DFT results

We ran DFT (r2SCAN) on PtS2 (space group Fd-3m) and found that its cohesive energy per atom with spin-orbit coupling (SOC) is 4.12 eV atom⁻¹. When PtS2 (P-3m1) is measured, the cohesive energy is 4.25 eV per atom (heats of formation).
When WO3 (space group Cmcm) is calculated with DFT (r2SCAN), the cohesive energy per atom with spin-orbit coupling (SOC) is 6.32 eV atom⁻¹. Experiment gives WO3 (P21/c) a cohesive energy of 6.3217 eV per atom (atomisation enthalpy at 298 K).
When double perovskite NaLa2OsO6 is calculated with DFT (r2SCAN), the cohesive energy per atom with spin-orbit coupling (SOC) is 6.02 eV atom⁻¹.
We ran DFT (r2SCAN) on Na3Ca2TaO6 (space group Fddd) and found that its cohesive energy per atom with spin-orbit coupling (SOC) is 5.43 eV atom⁻¹.
When Cu4HfS4 (space group I-42m) is calculated with DFT (r2SCAN), the cohesive energy per atom with spin-orbit coupling (SOC) is 4.40 eV atom⁻¹.
When Ta2O5 (space group Cmcm) is calculated with DFT (r2SCAN), the cohesive energy per atom with spin-orbit coupling (SOC) is 7.18 eV atom⁻¹. Experiment gives Ta2O5 (rhombic) a cohesive energy of 7.1745 eV per atom (0 K).
When MgZnPtO4 (space group Imma) is calculated with DFT (r2SCAN), the cohesive energy per atom with spin-orbit coupling (SOC) is 4.47 eV atom⁻¹.
We ran DFT (r2SCAN) on K2IrH7 (space group C2/c) and found that its cohesive energy per atom with spin-orbit coupling (SOC) is 2.81 eV atom⁻¹.
We ran DFT (r2SCAN) on WN2 (space group P6_422) and found that its cohesive energy per atom with spin-orbit coupling (SOC) is 6.00 eV atom⁻¹.
When Li4WO5 (space group P-1) is calculated with DFT (r2SCAN), the cohesive energy per atom with spin-orbit coupling (SOC) is 5.20 eV atom⁻¹.
When Y2Pt2O7 (space group Fd-3m) is calculated with DFT (r2SCAN), the cohesive energy per atom with spin-orbit coupling (SOC) is 5.75 eV atom⁻¹.
We ran DFT (r2SCAN) on Zn2Ta2O7 (space group C2/m) and found that its cohesive energy per atom with spin-orbit coupling (SOC) is 5.92 eV atom⁻¹.
We ran DFT (r2SCAN) on PtN2 (space group Pa-3) and found that its cohesive energy per atom with spin-orbit coupling (SOC) is 4.56 eV atom⁻¹.
We ran DFT (r2SCAN) on Ca2PtN2 (space group I4/mmm) and found that its cohesive energy per atom with spin-orbit coupling (SOC) is 4.63 eV atom⁻¹.
We ran DFT (r2SCAN) on Mg2TaN3 (space group C2/c) and found that its cohesive energy per atom with spin-orbit coupling (SOC) is 5.54 eV atom⁻¹.
When Na2Hf(OH)6 (space group R-3) is calculated with r2SCAN+rVV10, the cohesive energy per atom with spin-orbit coupling (SOC) is 4.45 eV atom⁻¹.
When TaS3 (space group P21/m) is calculated with r2SCAN+rVV10, the cohesive energy per atom with spin-orbit coupling (SOC) is 5.22 eV atom⁻¹.
We ran DFT (r2SCAN) on CuHfF6 (space group C2/m) and found that its cohesive energy per atom with spin-orbit coupling (SOC) is 5.08 eV atom⁻¹.